Q: What does r²SCAN give for Nb8BaO14 in Pbam?
A: The mean phonon frequency ⟨ω⟩ for Ba atoms is 103 1/cm, the mean phonon frequency ⟨ω⟩ for Nb atoms is 242 1/cm and the mean phonon frequency ⟨ω⟩ for O atoms is 429 1/cm.

Q: What does r²SCAN give for NiK2P2 in Cmcm?
A: The mean phonon frequency ⟨ω⟩ for K atoms is 110 1/cm, the mean phonon frequency ⟨ω⟩ for Ni atoms is 172 1/cm and the mean phonon frequency ⟨ω⟩ for P atoms is 250 1/cm.

Task: estimate the r2SCAN+rVV10 result for KPb2C2O6F in P63/mmc.
Answer: mean phonon frequency ⟨ω⟩ for K atoms 153 1/cm, mean phonon frequency ⟨ω⟩ for Pb atoms 73 1/cm, mean phonon frequency ⟨ω⟩ for C atoms 989 1/cm, mean phonon frequency ⟨ω⟩ for O atoms 472 1/cm and mean phonon frequency ⟨ω⟩ for F atoms 192 1/cm

Q: What does r²SCAN give for BiZn2O6P in Pnma?
A: The mean phonon frequency ⟨ω⟩ for Bi atoms is 114 1/cm, the mean phonon frequency ⟨ω⟩ for Zn atoms is 179 1/cm, the mean phonon frequency ⟨ω⟩ for P atoms is 633 1/cm and the mean phonon frequency ⟨ω⟩ for O atoms is 466 1/cm.

Q: What does r²SCAN give for Cd2Na3SbO6 in C2/m?
A: The mean phonon frequency ⟨ω⟩ for Na atoms is 201 1/cm, the mean phonon frequency ⟨ω⟩ for Cd atoms is 136 1/cm, the mean phonon frequency ⟨ω⟩ for Sb atoms is 228 1/cm and the mean phonon frequency ⟨ω⟩ for O atoms is 406 1/cm.

Task: estimate the r2SCAN+U result for 6H-WCr2Ba3O9 in P63/mmc.
Answer: mean phonon frequency ⟨ω⟩ for Ba atoms 110 1/cm, mean phonon frequency ⟨ω⟩ for Cr atoms 310 1/cm, mean phonon frequency ⟨ω⟩ for W atoms 201 1/cm and mean phonon frequency ⟨ω⟩ for O atoms 425 1/cm

Task: estimate the r2SCAN+U result for Ti2MgO4 in I41/a.
Answer: mean phonon frequency ⟨ω⟩ for Mg atoms 334 1/cm, mean phonon frequency ⟨ω⟩ for Ti atoms 287 1/cm and mean phonon frequency ⟨ω⟩ for O atoms 443 1/cm

Task: estimate the r²SCAN result for Be2ZnS3 in Fdd2.
Answer: mean phonon frequency ⟨ω⟩ for Zn atoms 162 1/cm, mean phonon frequency ⟨ω⟩ for Be atoms 487 1/cm and mean phonon frequency ⟨ω⟩ for S atoms 292 1/cm